| formula | symmetry | system | theory | remark | result |
|---|---|---|---|---|---|
| aqueous cleavage of the Si-Si bond of SiH(OSiH3)(SiH3)-SiH3 (a cluster model of silicon's native oxide) by F⁻ with NH4⁺ | - | with 3 extra water molecules treated explicitly, 1 mol L⁻¹ preassembled etchant, via an associative pathway | PBE0-D3(BJ)/SMD//B3LYP-D4 | this method missed its lab check; the change with temperature is unreliable | decadic logarithm of the Eyring–Polanyi rate per bond in s⁻¹ at 80 °C with the pre-formed etchant complex at 1 mol dm⁻³ -0.6 |
| substrate-free Hf0.5Zr0.5O2 film with a thickness of 6 cation layers, cut parallel to the (001) plane of the polar Pca21 crystal | - | P ∥ c, Hf/Zr layer-ordered, 1×2 supercell, passivated by 2 OH⁻ on the +P face and 2 H⁺ on the −P face, 1 Be_Hf + 1 V_O per 53 Å², dopants in the top cation layer of the −P face | r2SCAN+rVV10 | not checked against measurements; includes a lasting rearrangement of the host | average ECN of Be 2.9; average Be bond length 1.538 Å; mean net atomic charge of Be from Bader analysis 1.72 e; nearest oxygen vacancy–beryllium distance 2.24 Å; average change in bond vectors far from the dopants 0.01 Å |
| self-trapped holes (a peroxide at charge +2) in amorphous Ga-Zn oxide (Ga:Zn = 1:5) | - | on atoms a few Å around a VBM O site, original O–Zn distances 1.90, 1.98, 1.98, 2.01 Å, EF = CBM, perfect-film reference | DD-PBE0 | a learned potential made the glass; not checked against measurements, and a related check on crystals missed; a single hole may be bound too weakly; one site in one model; includes a lasting rearrangement of the glass | ΔEf (charge +1) 2.73 eV |
| unmodified TiC (100) surface | - | ordered monolayer of the amine C8H19N (R-NH2 → RNH2*, R = octyl), coverage 4.29 molecules nm⁻², 2 per surface cell | rev-vdW-DF2 | - | gauche defect count of the molecular tails 0 per cell; mean number of surface anchoring bonds 1 per molecule; average N–Ti bond length (molecule–surface) 2.38 Å |
| (100) surface of LiF | - | reaction Li* + DME(g) → Li(DME)* (DME = 1,2-dimethoxyethane) at a top Li atom (originally bonded to 5 F), surface area of 1.18 nm² per cell | HSE06-D3(BJ)//r2SCAN+rVV10 | not checked against measurements | reaction energy of the ligand uptake step -0.76 eV |
| Si(111), with one H on each top Si atom | - | ordered monolayer of the alkene C13H27N (Si-H* + R-CH=CH2 → Si-CH2CH2R*, R = 11-aminoundecyl), 3.13 molecules per nm², 2 per cell | rev-vdW-DF2 | - | gauche defect count of the molecular tails 0 per cell; mean number of surface anchoring bonds 1 per molecule; average C–Si bond length (molecule–surface) 1.92 Å |
| Si(OH)3-Si(SiH3)2GeH3 + HF reaction in water (Si-Si cleavage, SiGe cluster model) | - | with 3 extra explicit water molecules and 1 M etchant, via an associative route | ωB97M-V/SMD//B3LYP-D4 | this method missed its lab check; the change with temperature is unreliable | effective activation Gibbs energy at 80 °C (maximum rise above the lowest preceding minimum, reactants included) 60.1 kJ/mol; log10 of the Eyring rate constant per bond (s⁻¹) at 80 °C and 1 M etchant 4.0 |
| Si3H8* dissociating into SiH3SiHSiH3* and H* on Ru/Si-terminated RuSi (CsCl type) (110) precovered with 6.2 CO per square nanometre | - | in-plane cell area 0.97 nm² | rev-vdW-DF2 | this method missed its lab check on clean surfaces' barriers; the barrier may be too high, as the path starts above the reactants' lowest state | saddle-point energy with respect to the gaseous reactant -0.36 eV; transition-state destabilisation relative to the clean surface, both energies referenced to the gas (positive = less stable) 2.83 eV |
| Ir(hfac)(CO)2 adsorbed on Ir(111) precovered with 7.4 Si per nm² | - | 1.61 nm² cell, hfac: hexafluoroacetylacetonate | rev-vdW-DF2 | this method missed its lab check on clean surfaces; the surface itself rearranges | Ead (negative = bound) -3.41 eV; change in adsorption energy relative to the clean surface (positive = weaker binding) -0.56 eV |
| Hf | P63/mmc | dissolved Si | RPBE on r2SCAN geometries | the same calculation in r2SCAN missed its lab check | equilibrium activation energy for diffusion by the interstitial mechanism, relative to its most stable site 2.28 eV |
| zinc-blende AlAs | F-43m | Si on Al's site next to Te on As's site, in its lowest form at each charge | DD-r2SCAN | the pair may not be bound; not checked against measurements | lowest principal value of the elastic dipole tensor for q = +2, EF = E_VBM (positive = expansive) 3.8 eV; second-largest principal value of the elastic dipole tensor Pij at q = +2 with the Fermi level at the valence band edge (positive sign for expansion) 3.8 eV; maximum eigenvalue of the elastic dipole tensor Pij for q = +2 and EF = E_VBM (positive = expansive) 4.7 eV |
| InGaZnO4 glass | - | reaction Ga-O + CH3OH → Ga-OCH3 + H-O of one molecule with one Ga-O bond, at one 1.91 Å bond picked for a low transition state, with the attacked Ga bonded to 5 O, and the leaving O to 2 Ga and 1 In at angles of 104° and 105° to the bond, with the molecule beside it, before it reacts | r2SCAN+rVV10 | a learned potential made the glass; other bonds change too | Bader effective charge of the Ga being attacked 1.94 e; Bader charge on the leaving O atom -1.29 e; Bader charge q of the O from the incoming molecule -1.22 e; q_Bader(transferred H) 0.64 e |
| the reactant complex of the gas-phase abstraction Ru(cod)(CO)3 + Cl → Ru(cyclo[CH2CH2CHCHCH2CHCHCH])(CO)3 + HCl | - | doublet; cod: 1,5-cyclooctadiene | ωB97M-V//ωB97X-D3(BJ) | not checked against measurements | enthalpy minus the summed enthalpies of the isolated reactants, all at 298 K -169.4 kJ/mol |
| SiO2 film on (1-100)-oriented 4H-SiC | - | Si atom (bonded to 3 C at 1.94 to 1.96 Å; 0.0 Å from the defect's centre; 0.2 Å into the 4H-SiC from the interface) at a Si dangling bond (backed by three C) (charge -1; 0.2 Å into the 4H-SiC from the interface) in a stack | PBEsol ΔSCF on HSE06 geometries | atoms' shifts narrowly missed their lab check; one small model of the interface; the frozen core made Si's shifts 12% too large in test molecules | Si 2p binding energy shift with respect to the same atom without the defect -1.83 eV; Si 2p core-level shift in the initial-state approximation, with respect to the same atom in the absence of the defect -1.43 eV; final-state contribution to the Si 2p core-level shift relative to the same atom without the defect -0.40 eV |
| In2O3 glass | - | reaction In-O + NH3 → In-NH2 + H-O of one molecule with one In-O bond, one typical site with d(In–O) = 2.16 Å, CN(attacked In) = 6 O, CN(leaving O) = 4 In, ∠In–O–In = 100°, 110° and 127° to this bond | rev-vdW-DF2 on r2SCAN+rVV10 geometries | barely checked against measurements; a learned potential made the glass; other bonds change too; probably about 0.2 eV too low, to judge by coupled cluster on molecules; the search is unsure in glasses with a metal | transition-state energy relative to the gas-phase molecule and pristine glass 2.99 eV |
| Mo(PF3)6 adsorbed on Mo(110) with an H precoverage of 4.6 nm⁻² | - | in-plane cell area 1.75 nm² | rev-vdW-DF2 | this method missed its lab check on clean surfaces; a ligand is bound by another atom than usual | Ead (negative = bound) -0.66 eV |
| one H sitting in an O vacancy of amorphous In-Mg oxide having In:Mg = 5:1 | - | per-site values, averaged | r2SCAN meta-GGA | a learned potential made the glass; not checked against measurements | H incorporation energy per atom in the vacancy, referenced to H2 gas, charge 0 when empty and +1 when filled, Fermi level at the CBM (negative is favorable) -0.76 eV; H incorporation energy per atom in the vacancy, referenced to H2 gas, charge +2 when empty and +1 when filled, Fermi level at the CBM (negative is favorable) 0.08 eV |
| SiClF3* → SiF3* + Cl* on Si/Ti-terminated Ti5Si3(0001) | - | - | RPBE//rev-vdW-DF2 | not checked against measurements; the program warned about an electronic state | ΔE of reaction with adsorbates at infinite separation -1.70 eV |
| non-crystalline In–Ga–Zn oxide with [In]:[Ga]:[Zn] = 1:4:1 | - | Ga atom (bonded to 4 O; 3.24 Å from the defect) at interstitial H (charge +1; as a hydroxyl; nearest metals Ga at 2.4 Å, Ga at 2.4 Å, Ga at 2.7 Å, In at 3.1 Å and Ga at 3.1 Å) | r2SCAN meta-GGA | such values missed their lab check; a learned potential made the glass | quadrupole interaction constant C_Q of the ⁷¹Ga nucleus -10.8 MHz; EFG asymmetry parameter η 0.55 |
| gaseous W(NH2)3 | - | name: triamidotungsten | G0W0@ωB97X-D3(BJ)//ωB97X-D3(BJ) | not checked against measurements | binding energy of occupied level 7, counted from the highest, with levels of like energy grouped 14.0 eV; binding energy of occupied level 8, counted from the highest, with levels of like energy grouped 15.9 eV; binding energy of occupied level 9, counted from the highest, with levels of like energy grouped 25.5 eV |
| Ge(100)-(2×1), with one H on each dimer atom | - | etch step (*Ge)2(*GeH)Ge(CH3) + H2O(g) → (*Ge)2Ge(CH3)(OH) + *GeH2 (H2O breaking the Ge-Ge dimer bond), 1.28 nm² cell | r2SCAN+rVV10 | so low a frequency is only rough | lower bound on the imaginary frequency of the transition state 151 1/cm |
| N dangling bond (backed by two Si) with added F near the interface of nitrided SiO2 on Si0.75Ge0.25(110) strained to Si | - | within Si0.75Ge0.25, 0.2 Å from interface no. 2 | HISS | one site in one model; the defect moves or rebonds away from this site; the site was built around H, so may be tight; a lower structure may be missing; not checked against measurements | detachment energy of fluorine as a free atom, with the charge state staying at 0 0.95 eV; binding energy relative to an isolated F atom (positive if bound) with the Fermi level at the valence band maximum of Si0.75Ge0.25 0.54 eV; Eb vs. free F atom (EF = Ev + Eg/2 in Si0.75Ge0.25, > 0 if bound) 0.95 eV; energy cost of removing the bound F as a free atom with EF at the conduction band edge of Si0.75Ge0.25 0.95 eV |
| V_N + H near the Al2O3/Al0.25Ga0.75N(0001) interface | - | interface 1 (Al2O3 on Ga-polar Al0.25Ga0.75N(0001)), 1.5 Å into the Al0.25Ga0.75N | HSE06 hybrid DFT | one site in one model; the defect moves or rebonds away from this site; not checked against measurements | detachment energy of hydrogen as a free atom, with the charge state staying at +1 0.43 eV |
| Al–As bond cleavage in AlCl2(H2O)-AsH2 (a cluster model of AlAs) by HF in aqueous solution | - | 3 extra explicit H2O, [etchant] = 1 M, direct route, no adduct | ωB97M-V/SMD//B3LYP-D4 | this method missed its lab check; the metal has fewer neighbors than in many solids, so may react far more easily than its film; the metal may hold too few waters; ωB97M-V's barriers on metals are below measured ones | effective activation Gibbs energy at 25 °C (maximum rise above the lowest preceding minimum, reactants included) 67.2 kJ/mol; log10 of the Eyring rate constant per bond (s⁻¹) at 25 °C and 1 M etchant 1.0 |
| SiO2 | P41212 | α-cristobalite structure, tension along [100] under uniaxial stress | r2SCAN meta-GGA | - | transverse strain ε_[010] under an applied tensile strain of 8.8% 0.0 %; transverse strain ε_[010] under an applied tensile strain of 9.1% 0.0 %; transverse strain ε_[010] under an applied tensile strain of 9.4% 0.0 %; transverse strain ε_[010] under an applied tensile strain of 10% 0.1 %; transverse strain ε_[010] under an applied tensile strain of 12.5% 0.4 %; transverse strain ε_[010] under an applied tensile strain of 15% 0.6 % |
| gas-phase reaction between Ti(CH3)Cl3 and SiF2 yielding the insertion product Ti(SiClF2)(CH3)Cl2 | - | - | ωB97X-D3(BJ) | - | product Ti-Cl distance for the bond that was broken 3.74 Å; residual Ti···Cl Mayer bond order in the product after cleavage of that bond 0.06; newly formed Ti–Si bond distance in the product 2.48 Å; Mayer bond order of the new Ti-Si bond in the product 0.91; newly formed Si–Cl bond distance in the product 2.04 Å; Mayer bond order of the new Si-Cl bond in the product 1.19 |
| C diffusion along the symmetrical [1-10] tilt boundary (Σ = 3, (112) boundary plane) in face-centred cubic Rh | - | - | RPBE | the same calculation in r2SCAN missed its lab check | E_seg relative to the most stable bulk Rh site (negative = bound) -0.33 eV |
| a 6-atom Ni cluster on monolayer 1T-PtSe2 | - | lowest form found, unreacted with the surface | rev-vdW-DF2 | the same calculation in r2SCAN+rVV10 missed its lab check; a larger cell may hold a lower, longer shape; rests on an intact structure that is metastable against reacting with the surface | binding energy per atom relative to isolated adatoms (positive = bound) 0.41 eV; binding energy of one atom to the rest of the adsorbed cluster, relative to an isolated adatom (positive if bound) 0.81 eV; ΔE per atom relative to bulk metal 1.52 eV; energy to split into supported clusters of 4 and 2 atoms 1.38 eV; energy to split into supported clusters of 3 and 3 atoms 1.16 eV |
| sapphire (Al2O3) | - | V_O–Ge_Al, overall spin moment 1 μB when the defect charge is 0, 0 μB when it is -1 | r2SCAN meta-GGA | such barriers missed their lab check, and real ones can be far lower | classical e⁻ capture barrier (CCD curve crossing, q_initial = 0) 0.08 eV; ΔEb for e⁻ capture (Marcus), initial charge state 0 0.08 eV |
| anatase TiO2 (I41/amd) doped with Ta on 1.56% of the Ti sites (4.6×10²⁰ cm⁻³) | - | neutral dopants in a periodic supercell, undoped r2SCAN lattice parameters, without SOC | r2SCAN meta-GGA | the same calculation in HSE06 missed its lab check | optical effective mass along the c axis (undoped host, rigid bands, same electron concentration) 5.09 m_0; optical effective mass normal to c of the undoped host at the same electron density in the rigid-band approximation 0.541 m_0 |
| aqueous SiF3-OSiH3 + F⁻ reaction (Si–O cleavage, SiO2 cluster model) | - | with 6 extra explicit water molecules and 1 M etchant, via an associative route | ωB97M-V/SMD//B3LYP-D4 | this method missed its lab check | relative Gibbs energy of intermediate 1 (adduct, 25 °C, separated reactants = 0) -36.0 kJ/mol; ΔG(separated reactants → transition state 2) for forming the Si–O bond at 25 °C -19.1 kJ/mol; relative Gibbs energy of the adduct INT2 (25 °C, separated reactants as zero) -43.0 kJ/mol; Gibbs free energy of the third intermediate (adduct) relative to the separated reactants at 25 °C -20.0 kJ/mol; ΔG_IM4 relative to the sum of the isolated reactants (adduct, T = 25 °C) -22.9 kJ/mol; G(TS5, Si–O cleavage) − G(separated reactants) at 25 °C -12.2 kJ/mol |
| Si3H8 adsorbed on Si-terminated TaSi2(10-12) precovered with 15.7 F per nm² | - | 1.53 nm² cell | rev-vdW-DF2 | the surface itself rearranges; the layer rearranges into a lower form than its reference; an adsorbed state may be short-lived; it may split as it lands; the layer has a lower arrangement that the search missed; the search may have missed a lower arrangement of the layer; may include a further rebuilding of the surface | q_Bader(ads) 0.13 e; work function change upon adsorption, ΔΦ -0.39 eV; upper end of the adsorbate's harmonic vibrational spectrum 2192 1/cm |